Simulation summary

Q: What does DFT (LDA) give for Co2Ag3Al3 [P4/mmm] (at 5 GPa)?
A: The magnetic moment is 0.05 Bohr magnetons per atom.